Calculated properties

Crystal & Symmetry & Case & Theory & Remark & Result & measured \\
\hline
NbFe₂Co₈ & C2/m & under +1.8% shear between [010] and [100] & GGA-PBEsol & - & DOS within ~0.4 eV of EF 1.175 states/eV per atom; spin polarization near the Fermi level -28.83 %; maximum atom-resolved spin moment 2.429 μ_B; E_strained − E_unstrained 1.626 meV per atom; shear stress τ 2.655 GPa & - \\
Co2ZrSi2 & I4/mmm & -2% uniaxial strain along [100] & mBEEF & - & DOS within ~0.2 eV of EF 0.389 states/eV per atom; E_strained − E_unstrained 4.921 meV per atom; uniaxial stress (tension positive) -5.888 GPa & - \\
zinc metasilicate & R3̄c & - & HSE & - & density 5.629 g/cm^3; mean nearest-neighbour distance 1.829 Å; lattice parameter along the a axis 4.851 Å; cell length c 12.29 Å; average of the 6 shortest interatomic distances from the Si site 1.798 Å & ZnSiO3 (amorphous): density 3.86 g/cm³ (glass) \\
MgK₂SiTeSe₃ & Cm & - & r²SCAN & - & formation energy per atom -1.1 eV/atom & - \\
Rb₂LiI₃Br₆ & C2/m & - & r²SCAN & - & calculated direct band gap 1.968 eV & - \\
Cu₂InBO₄ & I4̄ & - & r²SCAN & - & formation energy per atom -1.4 eV/atom & - \\
Y₃CoTe & P2₁/m & under +1.5% shear between [010] and [100] & MACE-MPA-0 (machine-learned potential) & - & E_strained − E_unstrained 0.578 meV per atom; shear stress τ 0.473 GPa & - \\
HfTiMoPd & P4mm & - & GGA-PBEsol & - & atomic volume 16 A^3/atom & - \\
PbAg₂GeO₄ & I222 & - & r²SCAN & - & CBM effective mass 0.72 mₑ & - \\
BN & F-43m & - & TPSS & - & calculated bandgap 4.6 eV & band gap 6.4 eV (cubic) \\
Co₁₂Ag₃Pd & P6̄m2 & fixed Co₁₂Cu₃Pd cell & DFT-LDA & - & net magnetic moment μ 1.1 μB per atom & - \\
ordered W₀.₇₅Mo₀.₂₅O₃ & I4mm & uniaxially strained by -2.4% along [100] & TASK & doubtful & extinction coefficient k at 589 nm 0.099 & - \\
Hf₂RuGe & P2₁/m & - & GGA-PBEsol & - & DOS within ~0.2 eV of EF 0.444 states/eV per atom & - \\
BaGa₂SnO₆ & P4/mmm & - & r²SCAN & - & density 7.025 g/cm^3; mean nearest-neighbour distance 2.068 Å; lattice parameter along the a axis 3.902 Å; cell length c 7.630 Å; average of the 6 shortest interatomic distances from the Ga site 1.946 Å & - \\
CrPd & P4/mmm & - & SOGGA & - & formation energy per atom 0.1 eV/atom & - \\
Ag₇Mg & Fmmm & - & r²SCAN+SOC & - & DOS within ~0.2 eV of EF 0.266 states/eV per atom & - \\
C₂₈H₂₂O₂S₄ & P2₁/c & at 2 gigapascals & DD-r²SCANH & - & calculated direct band gap 2.135 eV & - \\
LuPt2Ni & P4/mmm & - & r²SCAN & - & formation energy per atom -0.9 eV/atom & - \\
VOF2 & C2/c & - & AM05 & - & DOS within ~0.4 eV of EF 0.431 states/eV per atom; spin polarization near the Fermi level 91.89 %; maximum atom-resolved spin moment 1.024 μ_B & - \\
Z phase (NbCrN) & - & - & GGA-PBEsol & - & stiffness matrix element C33 540.5 GPa; stiffness matrix element C44 126.6 GPa; Poisson's ratio (Hill) 0.260; longitudinal sound velocity vl (polycrystalline) 8.180 km/s; polycrystalline transverse sound velocity 4.657 km/s; ΘD (elastic) 695.0 K & - \\
Cu2MgSnSTe3 & Cm & on the lattice of Cu2CdSnSTe3 & HSE & - & calculated direct band gap 0.914 eV & - \\
SrMnZnSb & P4/nmm & - & GGA-PBEsol & not the ground state & net magnetic moment μ 0.5 μB per atom & - \\
Ba₆SiGeO₂ & I4̄2m & uniaxially strained by +1.5% along [110] & r²SCAN & - & mean transverse normal strain -0.340 % & - \\
FeRh₃Ni₃ & I4mm & - & r²SCAN & doubtful & lowest q = 0 optical phonon frequency ν_opt (minus sign if imaginary) 76.11 cm⁻¹ & - \\
Cu2SnSiP4 & I-4 & - & PET-OMAD-S (machine-learned potential) & - & atomic volume 19 A^3/atom & - \\
Pb2Zn3Te5 & R3m & at 3 GPa & DFT-LDA & - & mh* (harmonic average over directions) 0.361 mₑ & - \\
monoclinic indium digermanate & - & under +1.5% shear between [001] and [010] & r²SCAN+D3(BJ) & - & CBM effective mass 0.26 mₑ & - \\
TiPt₆Sn & P4/mmm & - & r²SCAN+rVV10 & - & calculated bandgap 0.0 eV & - \\
Li₆Cu₂In & Immm & fixed Cu₂Au₆In cell & r²SCAN+rVV10 & - & DOS within ~0.2 eV of EF 0.328 states/eV per atom & - \\
PbCd₂SeTe₂ & P3m1 & - & DFT-LDA & - & calculated direct band gap 0.878 eV & - \\
Y2ScAlN4 & C2/m & - & r²SCAN & - & compression modulus 189 GPa & - \\
TaNbNiAl₅ & Pmm2 & - & HSE & - & formation energy per atom -0.4 eV/atom & - \\